[r2SCAN+rVV10] monoclinic Pb2HgO2Cl2 [C2/m], biaxially strained by -1.2% in the (010) plane: median ħω of optical transitions = 6.661 eV, strain-induced change in total energy = 1.207 meV atom⁻¹, average in-plane stress (σ_xx + σ_yy)/2 (tensile > 0) = -0.620 GPa
[HSE06+D3] 1T-hafnium(IV) sulfide [P-3m1], uniaxial [0001] strain of +1%: V/N = 23 Å³/atom
[HSE06] cubic Ti3Sn [Pm-3m], biaxially strained by -1.6% in the (001) plane (remark: doubtful: the average over energy may be far from the value at the Fermi level itself, and can even change the other way): N(E) within ~0.2 eV of E_F = 0.754 states/eV per atom
[SevenNet-l3i5 (machine-learned potential)] tetragonal CrCo2CuN [P4/mmm]: ΔH_f = -0.1 eV atom⁻¹
[HSE06] tetragonal LiCd2GaS4 [I-4], biaxially strained by +3% in the (001) plane: ε_⊥ (normal to the (001) plane) = -3.863 %
[rMS-RPBEl] monoclinic Au3AlSbBi [P21/m]: computed E_g = 0.0 eV
[PBEsol] SrAs2O6 [P-31m], at 7.5 GPa: V/N = 12 Å³/atom
[r2SCAN+rVV10] monoclinic Y4Hf3Zr3O18 [Cm]: direction-averaged hole mass m_h (harmonic mean) = 1.335 m_0
[r2SCAN+D3(BJ)] Hf2TiSSe5 [P3m1]: V/N = 24 Å³/atom
[MS-PBEl] tetragonal Y3PdZn2 [P4/mmm]: N(E) within ~0.2 eV of E_F = 0.657 states/eV per atom
[r²SCAN] monoclinic LaPd4Al3 [C2/m], biaxially strained by -1% in the (0001) plane: N(E) within ~0.2 eV of E_F = 0.448 states/eV per atom, strain-induced change in total energy = 2.361 meV atom⁻¹, average in-plane stress (σ_xx + σ_yy)/2 (tensile > 0) = -2.173 GPa
[MN15-L] tetragonal Tl2MnSnTe4 [I-42m], biaxially strained by +2% in the (001) plane: largest local spin magnetic moment μ_spin = 4.610 μ_B